Simulation summary

- purple plague (AuAl2) (Fm-3m): r2SCAN, from the optical spectrum plasma energy of the free electrons 7.72 eV
- Sc2O (Fd-3m): PBEsol bulk modulus 109 GPa
- Hf2Ta2N3 (I4/mmm): PBEsol bulk modulus 281 GPa
- (101)-oriented orthorhombic CaO3Te surface (Pnma): r2SCAN surface energy 0.43 J/m2
- cubic CuGa12Y4 (Im-3m): r2SCAN calculated band gap 0.00 eV
- triclinic AlAsO4 (P-1): r2SCAN formation energy -2.14 eV/atom [expt.: AlAsO4 (P3121): formation enthalpy = -2.4721 eV/atom (298.15 K)]
- orthorhombic BeGa2O4 (Pnma): HSE06 calculated least direct gap 5.40 eV, density 5.60 g/cm³, energy above competing phases 11 meV/atom
- Zn3Be11S13 (P1): r2SCAN magnetic moment 0.00 μB/atom
- ScRh2In (P4/mmm): r2SCAN shear modulus 72 GPa, Young's modulus 189 GPa
- KAuS (Ccc2), (100) surface: r2SCAN (remark: may be polar) surface energy 0.42 J/m2
- sphalerite-type CdTe: DD-r2SCANH with spin-orbit coupling excess of the least direct gap over the band gap by DD-r2SCANH 0.00 eV
- (210)-oriented cubic Mg6O8Pd surface (Fm-3m): r2SCAN (remark: may be polar) surface energy 1.95 J/m2
- B2 NiAl (Pm-3m): r2SCAN formation energy -0.68 eV/atom [expt.: formation enthalpy = -28.3 kcal/mol, or -0.614 eV/atom (CsCl type, 298 K)]
- monoclinic B2HfO5 (P2_1): r2SCAN formation energy -2.99 eV/atom
- hexagonal AsMn2Te (P-6m2), double counting: fixed, bands: r2scan, kelvin: 600: r2SCAN+DMFT at 600 K with a fixed double counting resistivity's change with a tenth of the assumed scattering rate 2 %, paramagnet's power factor at 600 K by DMFT 0.0 μW/(cm K²), paramagnet's electronic thermal conductivity at 600 K by DMFT 6.7 W/(m K)
- orthorhombic ClH2NZn (Pna2_1): r2SCAN formation energy -0.73 eV/atom
- PdRh3Mo2O12 (Cmm2): r2SCAN+U volume 10.8 Å³/atom
- monoclinic GeMn2O8Zn2 (C2/m): HSE06 calculated band gap 2.58 eV
- orthorhombic Co2KTe2 (Cmmm): r2SCAN magnetic moment 0.00 μB/atom
- Cu2VTe2 (R-3m): HSE06+D3 formation energy -0.46 eV/atom
- GaSbO4 (I41md), temperature: 300: Boltzmann equation in the hybrid HSE06 mean lattice thermal conductivity at 300 K by the Boltzmann equation in HSE06 25.47 W/(m K), lattice thermal conductivity in HSE06 at 300 K in the worst direction 23.9 W/(m K), ratio of the best direction's lattice thermal conductivity to the worst's at 300 K by the Boltzmann equation in HSE06 1.20, mean width of the phonons, as a share of their frequency, at 300 K by the Boltzmann equation in HSE06 1.04 %, share of the lattice thermal conductivity that is tunnelling between modes at 300 K by the Boltzmann equation in HSE06 2.18 %
- triclinic BiKO6SrTe (P-1), temperature: 300, bands: hse06, carriers: holes, doping: 19: r2SCAN's bands fitted to HSE06's (with spin-orbit coupling) band gap of the bands used, in HSE06 with spin-orbit coupling 2.14 eV
- cubic pyrochlore Bi2O7Ti2: HSE06, of the electrons alone, at long wavelengths birefringence 0.000, refractive index 2.575
- orthorhombic SSb2Se2 (Pnma): r2SCAN+rVV10 magnetic moment 0.00 μB/atom